Simulation summary

Formula  System  Functional  Remark  Core-level C 1s binding-energy shift (relative to C bonded to 3 F and C in gaseous Hhfac, 1.32, 1.34, 1.35 and 1.54 Å from its heavy neighbours) [eV]
amorphous SiO₂ with 4.1 Si-CH₃ groups/nm²  C atom (in a molecule with no bond to the surface; bonded to 3 F and C; one of 2 alike) of intact adsorbed hexafluoroacetylacetone (enol), surface coverage 0.69 nm⁻²  PBEsol ΔSCF on r²SCAN+rVV10 geometries  not checked against measurements; one small patch, and a learned potential made the glass; at best metastable, as a reacted form is lower  -1.22